1. (100) surface of δ-ZnCl2, reaction Zn(SMe2)* + 2 Cl* → Zn vacancy + ZnCl2(SMe2)(g) at a top Zn atom (originally bonded to 4 Cl), 1.82 nm² cell: HSE06-D3(BJ)//r2SCAN+rVV10 (remark: not checked against measurements) energy required for desorption of the etch product 2.53 eV
2. amorphous In-Zn oxide (In:Zn = 1:2), O atom (bonded to 3 In and 1 Zn; 3.16 Å from the defect) at an O vacancy (charge +2; the missing O was bonded to 2 In and 2 Zn; nearest metals Zn at 2.1 Å, Zn at 2.3 Å, In at 2.4 Å, In at 2.4 Å and Zn at 2.8 Å): DFT (r2SCAN) (remark: not checked against measurements; a learned potential made the glass; includes a lasting rearrangement of the glass; without the cell's charged background, about 0.2 eV higher per unit of positive charge; with the core hole its sign may differ) O 1s BE shift (initial state only) vs. mean O BE of the defect-free film -0.42 eV, initial-state O 1s core-level shift (CLS) from the same atom's binding energy in the pristine structure 0.11 eV